Ta2Mo11As4 (tantalum molybdenum arsenide) (C2/m); DFT-r2SCAN; formation energy from the elements: -0.12 eV/atom
Ti6GaC5Sb (P3m1); DFT-PBEsol; net magnetization: 0.00 μ_B/atom
Ruddlesden-Popper Sr3Fe2O6 (I4/mmm); DFT-r2SCAN; elastic shear modulus: 61 GPa; Young's modulus E: 155 GPa
intermetallic MnFeNi4Rh2 (P4mm); DFT-r2SCAN (remark: the magnetic order is undecided); net magnetization: 0.92 μ_B/atom